First-principles data

With PET-OMAD-S (machine-learned potential), we obtain for the Ge$_{6}$SiC(11$\bar{2}$0) surface (P3m1) (slab thickness = 9.5 Å) a surface energy per unit area of 0.79 J/m^2.

With MACE-MPA-0 (machine-learned potential), we obtain for Pb2ZrNbO6 (P4/m) an isotropic shear modulus μ (Hill approximation) of 49.55 GPa, a VRH-averaged elastic modulus E of 133.6 GPa, a C11 of 194.2 GPa, a C12 of 113.5 GPa, a C13 of 113.0 GPa and a C33 of 268.6 GPa.

With PBE+D3(BJ), we obtain for iodine on the selenium site (I$_{\mathrm{Se}}$) (next to 2 Mo and 1 W) in WMoSe$_{4}$ (Pmma) (1 out of 16) a cell parameter a of 12.88 Å, a length of lattice vector b of 3.288 Å, a c of 5.695 Å, a mean dopant–neighbour distance over the 3 closest atoms of 2.762 Å and a per-atom volume change ΔV/V$_{0}$ of 1.424 %.

Calculations on the α′-Ag$_{3}$In(111) surface (Pm$\bar{3}$m) (slab thickness = 7.2 Å) with GGA-PBEsol yield a near-Fermi-level density of states (DOS, window half-width ≈ 0.2 eV) of 0.464 states/eV per atom.

Calculations on C substituting for N (site 3 of 4) in Al2TaNbN4O2 (P1) (1 in 12) with GGA-PBEsol yield a cell parameter a of 5.430 Å, a length of lattice vector b of 5.816 Å, a c of 5.823 Å, a mean dopant–neighbour distance over the 3 closest atoms of 2.022 Å and a per-atom volume change ΔV/V$_{0}$ of 1.144 %.

Calculations on 2H-GeC with GGA-PBEsol yield an average ε$_{∞}$ of 7.956, a long-wavelength refractive index n$_{∞}$ averaged over polarisation directions of 2.821 and a birefringence n$_{∥}$ − n$_{⊥}$ relative to the optic axis of 0.060.

Calculations on the Mg$_{3}$ZnO$_{4}$(11$\bar{2}$0) surface (P3m1) (slab thickness = 6.4 Å) with PBE0@PBE yield a theoretical energy band gap of 4.93 eV.

With PBE+D3(BJ), we obtain for a two-dimensional (2D) nanosheet of NbSnS$_{4}$ (C2/m) (layer count 2) a work function of 5.69 eV.

With rev-vdW-DF2, we obtain for a two-dimensional (2D) nanosheet of GeBi$_{2}$S$_{2}$Te$_{2}$ (R3m) (thickness 1 layer) a formation energy from the elements of -0.25 eV/atom.

With MACE-MPA-0 (machine-learned potential), we obtain for neutral molybdenum on the silicon site (Mo$_{\mathrm{Si}}$) (site 2 of 4) in MoSi$_{4}$C$_{5}$ (P3m1) (40-atom supercell, elemental reference states) a formation enthalpy of 3.66 eV.

Calculations on ScInN$_{2}$ (R$\bar{3}$m) with GGA-PBE (remark: doubtful: it includes the strain energy of another functional's geometry) yield a formation energy from the elements of -0.75 eV/atom.

In experiments on undoped SnS2 (2H, P-3m1), the band gap is 2.2 eV (indirect). With GGA-PBE, we obtain for Al substituting for Sn in SnS2 (Fd-3m) (25% Al) a theoretical widest DOS gap near the Fermi level E$_{F}$ of 0.838 eV and a theoretical HOMO-LUMO gap of 0.000 eV.